Computed values

* Br2K2P2Zn3 in No. 46, +4.5% shear deformation between [001] and [100]: DFT-PBE average electron effective mass 0.28 mₑ
* SSeZr, 2D form: DFT (r2SCAN) average electron effective mass 1.41 mₑ
* YScGaN3 in Imm2, -1.5% biaxial strain in the (001) plane: DFT-PBEsol average electron effective mass 0.34 mₑ
* GeMg2O6Ti in No. 146, under biaxial strain of +1.6% in the (0001) plane: DFT-PBE average electron effective mass 1.30 mₑ
* ScGaN2 in P3m1, at 5 GPa: revPBE average electron effective mass 0.23 mₑ
* KNaSe in P4/nmm, on the lattice of NaAgSe: LDA (VWN) average electron effective mass 0.29 mₑ
* BaHf2O6Pb in No. 123, under biaxial strain of +1.5% in the (110) plane: DFT-PBEsol (remark: doubtful) average electron effective mass 0.82 mₑ
* Al2MgO6Zr in No. 123: DFT (LDA) average electron effective mass 0.66 mₑ